DFT results

Compound & Space group & Functional & Result \\
\hline
TlSrCuI4 & Pnma & r²SCAN+rVV10 & crystallographic density Dx 5.52 g/cm3; E_coh 3.04 eV per atom \\
Sn2(BF4)IF2 & P1 & r²SCAN+rVV10 & crystallographic density Dx 4.30 g/cm3; E_compound − E_competing phases 28 meV atom⁻¹; E_coh 4.41 eV per atom \\